Computed values

[DFT (PBEsol)] orthorhombic Ag2S3 (Fdd2, #43): elastic Debye temperature = 153.4 K
[r2SCAN meta-GGA] monoclinic TaVO4 (P2/c, #13): elastic Debye temperature = 507.5 K
[r2SCAN meta-GGA] orthorhombic Ga2Co3B2 (Cmmm, #65): elastic Debye temperature = 463.2 K
[HSE06 hybrid DFT] orthorhombic Pt2Mg (Pnma, #62): elastic Debye temperature = 295.8 K